With DD-RSH-CAM with spin-orbit coupling, we obtain for Rb3Tl2Cl5 (P4/mmm) a computed DD-RSH-CAM minimum direct gap minus fundamental gap of 0.26 eV. Calculations on rhombohedral barium titanium oxide with DD-RSH-CAM with spin-orbit coupling yield a computed DD-RSH-CAM minimum direct gap minus fundamental gap of 0.32 eV. Calculations on KLi2PS4 (I-42m) with DD-RSH-CAM yield a computed DD-RSH-CAM minimum direct gap minus fundamental gap of 0.00 eV. Calculations on LiAgI2 (Pmc21) with DD-RSH-CAM with spin-orbit coupling yield a computed DD-RSH-CAM minimum direct gap minus fundamental gap of 0.00 eV.